Calculated properties

compound  case  theory  remark  result
bare, unpassivated (100) TiN  O atom (bonded to H and C; donating an H bond to N) of intact adsorbed acetic acid, adsorbed at an areal density of 0.86/nm²  PBEsol ΔSCF on r2SCAN+rVV10 geometries  its lab check passed, but had no case like this; the hole is probably overscreened in this small cell  core-level O 1s binding energy (from the Fermi level, calibrated to one measured line) 533.63 eV
hydroxylated monoclinic ZrO2(-111), with 4.5 bridging OH per nm²  surface O atom (bonded to Zr, and to Zr of the adsorbate; accepting an H bond from O; 0.4 Å above the adsorbate-free surface's top heavy atom) beside the adsorbed product of the step O-Zr(NEtMe)3* + H2O → O-Zr(NEtMe)2(OH)* + HNEtMe (earlier: Zr(NEtMe)4 binds at O-H and loses NEtMe as HNEtMe), coverage 0.75 per nm²  PBEsol ΔSCF on r2SCAN+rVV10 geometries  its lab check passed, but had no case like this; the product may have lower forms  core-level O 1s binding energy (from the vacuum level of the adsorbate-free surface, calibrated to one measured line) 534.63 eV; core-level O 1s binding-energy shift (relative to the substrate's own line) -0.20 eV
bare (010) surface of NiSi (space group Pnma, b < a and b < c)  O atom (bonded to H and C, and to Si of the surface) of intact adsorbed iPrOH, adsorbed at an areal density of 0.89/nm²  PBEsol ΔSCF on r2SCAN+rVV10 geometries  its lab check passed, but had no case like this; the thin slab distorts; the surface is metastable, as it has a lower form  core-level O 1s binding energy (from the Fermi level, calibrated to one measured line) 533.83 eV
hydroxylated monoclinic HfO2(-111) surface (2.3 terminal OH/nm², 2.3 bridging OH/nm²)  surface O atom (bonded to W of the adsorbate; accepting an H bond from O; 1.0 Å above the adsorbate-free surface's top heavy atom) beside the adsorbed product of the step O-H* + WF6 → O-WF5* + HF, adsorbed at an areal density of 0.76/nm²  r2SCAN ΔSCF on r2SCAN+rVV10 geometries  its lab check passed, but had no case like this; the product may have lower forms  core-level O 1s binding energy (from the vacuum level of the adsorbate-free surface, calibrated to one measured line) 536.37 eV; core-level O 1s binding-energy shift (relative to the substrate's own line) 1.16 eV; initial-state part of the O 1s shift (relative to the substrate's own line) 1.05 eV; final-state (screening) part of the O 1s shift (relative to the substrate's own line) 0.11 eV